[RPBE on rescaled r²SCAN geometries] TiSi2 (titanium disilicide) in Fddd, no. 70, freestanding (111) thin film (t = 1.24 nm), a < b < c setting, 20 atomic layers, Si-terminated on both faces with the cut 0.28 Å above the next Si layer, ordered N adlayer of 4.4 atoms/nm² on the top face, 300 K, current along [1-10] (remark: not checked against measurements; for the clean film: partly reconstructed from the ideal cut): ratio to the clean film's ballistic conductance (along the same crystal direction) = 0.844